First-principles data

r2SCAN ΔSCF on r2SCAN+rVV10 geometries predicts that a C atom (bonded to 3 H and N; one of 2 alike) of intact adsorbed 1,3-dimethylimidazol-2-ylidene on W(110) (clean surface) (adsorbate coverage of 0.88 per nm²) (remark: not checked against measurements) has a core-level C 1s binding-energy shift (relative to C bonded to 3 H and N in gaseous IMe, after adding the adsorbate-free surface's work function) of -0.75 eV, an initial-state part of the C 1s shift (relative to C bonded to 3 H and N in gaseous IMe, after adding the adsorbate-free surface's work function) of 1.59 eV and a final-state (screening) part of the C 1s shift (relative to C bonded to 3 H and N in gaseous IMe, after adding the adsorbate-free surface's work function) of -2.34 eV. DLPNO-CCSD(T)/CBS//B3LYP-D4 plus ωB97M-V/SMD solvation gives H3O⁺-mediated Si–O bond hydrolysis in Si(OH)3–OSi(OH)3 (SiO2 cluster model) in aqueous solution (1 further explicit water, etchant at 1 mol/L, associative path) (remark: this method missed its lab check; in ωB97M-V/SMD it lies below a neighboring minimum, so is no barrier from that side; with so few waters the separated reactants lie too high, so the etchant seems too reactive) a Gibbs free energy difference ΔG at 25 °C of transition state 1 (Si-O formation accompanied by H transfer) with respect to the sum of the isolated reactants of 76.1 kJ/mol. PBEsol ΔSCF on r2SCAN geometries predicts that the (F_i–Si_Zr) defect complex in monoclinic zirconia (charge -1, atom: Si with 1 F at 1.54 Å, 3 O at 1.60 to 1.63 Å and 1 Zr at 2.83 Å, part of the defect) (remark: such values missed their lab check; the frozen core may make Si's shifts 10 to 20% too large) has a Si 2p BE shift referenced to the silicon-on-zirconium defect with charge 0 of -0.36 eV. r2SCAN+rVV10 gives AlMe2Cl adsorbed on bare amorphous InGaZnO4 (coverage 0.86 per nm², intact) (remark: one small patch, and a learned potential made the glass; at best metastable, as a reacted form is lower in r2SCAN+rVV10) a shortest adsorbate–surface Cl–Zn distance of 2.31 angstrom, a shortest adsorbate–surface Al–O distance of 1.82 angstrom, a largest change in Al-Cl bond length on adsorption of 0.274 angstrom and a largest change in Al-C bond length on adsorption of 0.013 angstrom.